We ran r2SCAN+rVV10 on AlMe2Cl adsorbed on amorphous SiO2 with 4.1 OH per nm² (associative (non-dissociative) adsorption at 0.69 nm⁻²) (remark: one small patch, and a learned potential made the glass; the surface is metastable, as it has a lower form) and found that its Bader charge on the adsorbate (net, positive for electron loss) is 0.04 e and its vacuum energy level shift on adsorption is 0.47 eV.

When a Zn atom (bonded to 4 O; 2.44 Å from the defect) at interstitial H (charge +1; as a hydroxyl; nearest metals Zn at 2.4 Å, In at 2.7 Å, Zn at 2.9 Å, Ga at 3.0 Å and Zn at 3.0 Å) in amorphous InGaZnO4 (cooled at 3 K/ps) is calculated with LAK on r2SCAN geometries (remark: such values missed their lab check; a learned potential made the glass; includes a lasting rearrangement of the glass; the sign means little, as η is near 1), the ⁶⁷Zn quadrupolar coupling constant C_Q is -7.6 MHz.